When Ca$_{3}$Sb$_{2}$S$_{4}$Te$_{2}$ (space group R$\bar{3}$m) is calculated with r2SCAN+D3(BJ), the calculated maximum bandgap in the neighbourhood of the Fermi energy is 1.317 eV and the calculated HOMO-LUMO gap is 1.317 eV.
We ran DFT-PBEsol on W substituting for Sn (W$_\text{Sn}$) in IrSn (space group P$\bar{3}$m1) (substituted fraction x = 1/18) and found that its DOS within ~0.4 eV of E$_{F}$ is 0.425 states/eV per atom.
We ran PBEsol+D3(BJ) on the (110) facet of Rb$_{2}$LiAlH$_{6}$ (space group Fm$\bar{3}$m) (11.3-Å-thick slab) (remark: doubtful: it includes the strain energy of another functional's geometry) and found that its specific surface energy is 0.62 J/m2.
When Cu substituting for Li (Cu$_\text{Li}$) (13-fold site) in Li$_{2}$Sb (space group P31c) (substituted fraction x = 1/36) is calculated with DFT-r2SCAN, the calculated HOMO-LUMO gap is 0.000 eV.
When the (10$\bar{1}$0) facet of CaLa$_{2}$Te$_{3}$ (space group P$\bar{3}$m1) (11.7-Å-thick slab) is calculated with DFT-r2SCAN, the mean NN distance is 3.118 Å, the film thickness (nucleus to nucleus) is 10.31 Å and the separation of the closest pair of atoms is 3.018 Å.
When CuInSTe (space group Cc) is calculated with HSE03, the calculated direct band gap is 0.948 eV and the directionally averaged hole effective mass (harmonic mean) is 0.311 mₑ.
When the (010) facet of MgSiPAs (space group Cc) (12.4-Å-thick slab) is calculated with HISS, the calculated direct band gap is 1.944 eV.
When Ir$_{2}$Te$_{3}$ (space group Pbcn) is calculated with DFT-r2SCAN, the average volume per atom is 22.5 A^3/atom.
We ran DFT (LDA) on the (100) facet of SrTe$_{3}$ (space group P$\bar{4}$2$_{1}$m) (11.6-Å-thick slab) and found that its CBM depth below vacuum is 4.33 eV.
We ran OFR2 on a neutral missing S atom (v$_\text{S}$) (site 1 of 6) in Ge$_{3}$Bi$_{2}$S$_{6}$ (space group R3m) (supercell of 33 atoms) and found that its DOS within ~0.4 eV of E$_{F}$ is 0.228 states/eV per atom.
We ran DFT-r2SCAN on the (001) facet of tellurium (space group Pm$\bar{3}$m) (9.5-Å-thick slab) and found that its work function is 4.47 eV. Measurements on Te (P3121) find a work function of 4.8 eV (approximate value).
When ZnCdHgO3 (space group C2/m) is calculated with BEEF-vdW, the average volume per atom is 14.2 A^3/atom.
When Cd substituting for In (Cd$_\text{In}$) in ScPt$_{6}$In (space group P4/mmm) (substituted fraction x = 1/4) is calculated with HSEsol, the DOS within ~0.4 eV of E$_{F}$ is 0.505 states/eV per atom.
When Ta substituting for Nb (Ta$_\text{Nb}$) in alpha-NbPd$_{3}$ (substituted fraction x = 1/9) is calculated with r2SCAN+SOC, the substitutional energy is -0.17 eV.
We ran PBEsol+D3(BJ) on K$_{2}$CdGeS$_{4}$ (space group I$\bar{4}$2m) (remark: doubtful: it includes the strain energy of another functional's geometry) and found that its formation energy is -1.04 eV/atom.
We ran DFT-PBEsol on neutral Li in an interstitial position (Li$_\text{i}$) in BaOsTeO$_{6}$ (space group P312) (supercell of 27 atoms) and found that its M$_{tot}$ per cell is 5 μB and its maximum site-projected spin moment is 1.293 μB.
We ran DFT-r2SCAN on the (001) facet of pyrite-type palladium diselenide (6.2-Å-thick slab) and found that its specific surface energy is 0.22 J/m2.
When a neutral Ge-on-Au antisite (site 4 of 7) in Au14CuGe (space group Amm2) (32-atom cell, from the pure elements) is calculated with DFT-HSE06 (remark: doubtful: it includes the strain energy of another functional's geometry), the formation enthalpy is 0.31 eV.
When Bi substituting for Sb (Bi$_\text{Sb}$) in Ti$_{6}$InSb$_{2}$ (space group P$\bar{6}$2m) (with 16.7% bismuth) is calculated with DFT-r2SCAN, the DOS within ~0.4 eV of E$_{F}$ is 0.720 states/eV per atom.
We ran DFT-PBEsol on the (10$\bar{1}$0) facet of ScNb$_{2}$B$_{6}$ (space group P6/mmm) (9.3-Å-thick slab) and found that its work function is 4.90 eV.
We ran DFT-r2SCAN on Eu substituting for La (Eu$_\text{La}$) (site 1 of 2) in triclinic La$_{2}$W$_{2}$O$_{9}$ (substituted fraction x = 1/4) (remark: doubtful: it includes the strain energy of another functional's geometry) and found that its substitutional energy is 2.17 eV.
When CeIrGa$_{3}$ (space group Fmm2) is calculated with DFT-r2SCAN, the lattice constant a is 5.972 Å, the b-axis lattice constant is 5.983 Å, the cell parameter along the c axis is 10.62 Å, the theoretical density is 9.477 g/cm3, the mean NN distance is 2.581 Å and the average distance between Ce and its 16 nearest neighbours is 3.312 Å.
When As substituting for Se in MgCd3Se4 (space group P-43m) (1 in 16) is calculated with DFT (LDA) (remark: doubtful: it includes the strain energy of another functional's geometry), the substitutional energy is 2.26 eV.
We ran PET-OMat-S (machine-learned potential) on Zr$_{3}$Ti$_{3}$Ge$_{2}$Si (space group P$\bar{6}$2m) (remark: without LO-TO splitting) and found that its top zone-centre optical mode is 429 cm-1.